BaIn2O4 (space group Fd-3m) / DFT (PBEsol) / me*: 0.30 m₀
HgZn2CdSSe3 (space group Cm), -1.5% biaxial strain in the (001) plane / PET-OMat-S (machine-learned potential) / V/N: 25.5 A^3/atom
CSi5 (space group P3m1), at 6 GPa / MEAM (force field) / lowest ω_opt(Γ) (< 0 if imaginary): 146.4 cm⁻¹
HIOZr (space group R-3m), at 8 GPa / PET-OMAD-S+D3(BJ) (machine-learned potential) (remark: without LO-TO splitting) / highest optical phonon frequency at Γ: 1382 cm⁻¹
MgZrF6 (space group R-3) / HSE06 hybrid DFT / lowest ω_opt(Γ) (< 0 if imaginary): 31.97 cm⁻¹
I3SbZn3 (space group Pm) / r2SCAN meta-GGA / formation energy from the elements: -0.57 eV/atom
Zn2Ga2O5 (space group R3m) / mBEEF / harmonic average of the effective mass of holes over crystal directions: 1.344 m₀
MgZrTiO5 (space group Cmc21), at 2 GPa / DFT (PBEsol) / V/N: 12.2 A^3/atom
AuAlS2 (space group C2/c) / evGW0@PBEsol / calculated bandgap energy: 1.33 eV
BCr2In (space group P6_3/mmc), on the lattice of Cr2AlB / DFT (PBEsol) (remark: without LO-TO splitting) / highest optical phonon frequency at Γ: 794 cm⁻¹
RhScZn4 (space group F-43m), +2.4% uniaxial strain along [001], other dimensions held / DFT (PBEsol) (remark: doubtful) / direction-averaged optical dielectric constant: 30.24 / directionally averaged long-wavelength refractive index: 5.499
SrYScTe4 (space group P2/m), +2.4% biaxial strain in the (001) plane, other dimensions held / PET-OMAD-S (machine-learned potential) / strain energy Es: 9.648 meV per atom / ⟨σ∥⟩ (tension positive): 1.775 GPa
SrLaRu (space group Cmcm) / DFT (PBEsol) / formation energy from the elements: 0.00 eV/atom
Ga2LaPd2Sc (space group P-3m1) / r2SCAN meta-GGA / lattice parameter a: 4.457 Å / unit-cell edge length c: 6.990 Å / mass density: 7.402 g/cc / mean distance to the closest neighbouring atom: 2.757 Å
Rb2LaYO4 (space group P2/m) / DFT-LDA / direction-averaged optical dielectric constant: 3.850 / directionally averaged long-wavelength refractive index: 1.962
Nb4Si3GeTe4 (space group I-42m) / DFT-LDA / V/N: 20.4 A^3/atom
AlCdGaSe2Te2 (space group C2) / DFT (PBEsol) / polycrystalline shear wave velocity: 1.886 km s⁻¹ / elastic-constant Debye temperature TD: 204.6 K
Cr4Ru (space group I4/m), +1% biaxial strain in the (001) plane / DFT (PBEsol) (remark: without LO-TO splitting) / highest optical phonon frequency at Γ: 296 cm⁻¹
CdMg2S6Zn3 (space group P3m1) / r2SCAN meta-GGA / me*: 0.26 m₀
SnSiGe4N8 (space group Pm) / HSE06 hybrid DFT / me*: 0.28 m₀
ZrTa2Rh9 (space group P-3m1), -2% uniaxial strain along [11-20] / vdW-DF3-opt2 / density of states within about 0.4 eV of the Fermi energy: 0.690 states/eV per atom
Ga4Sr (space group I4/mmm) / HSE06 hybrid DFT / calculated bandgap energy: 0.00 eV
ScGa2AlO6 (space group R-3) / DFT (PBEsol) / elastic stiffness constant C33: 277.6 GPa / elastic stiffness constant C44: 76.60 GPa / VRH Poisson's ratio: 0.267 / longitudinal sound speed in the polycrystalline material: 7.947 km s⁻¹ / polycrystalline shear wave velocity: 4.479 km s⁻¹ / elastic-constant Debye temperature TD: 683.0 K
Mg4SSeTe2 (space group R3m) / DFT (PBEsol) / formation energy from the elements: -1.02 eV/atom
Sr2NiCu (space group R3m) / HSE06 hybrid DFT / density of states within about 0.2 eV of the Fermi energy: 0.659 states/eV per atom
GaRh6Sn4Zn (space group P6/mmm) / DFT (PBEsol) / formation energy from the elements: -0.36 eV/atom
BiSZn2 (space group R-3m) / SevenNet-l3i5 (machine-learned potential) (remark: without LO-TO splitting) / highest optical phonon frequency at Γ: 133 cm⁻¹
SSe2TeZr2 (space group P3m1) / TM (remark: doubtful: it includes the strain energy of another functional's geometry) / formation energy from the elements: -1.34 eV/atom
B7NAs6 (space group R3) / DFT (PBEsol) / V/N: 12.2 A^3/atom
MgO5Si2 (space group Cmcm) / DFT (PBEsol) (remark: doubtful) / harmonic average of the effective mass of holes over crystal directions: 2.653 m₀
In2P2Sr (space group R-3m) / r2SCAN meta-GGA / formation energy from the elements: -0.78 eV/atom
FIrSe (space group R3m) / r2SCAN+D3(BJ) / highest zone-center phonon frequency of the computed cell: 334.0 cm⁻¹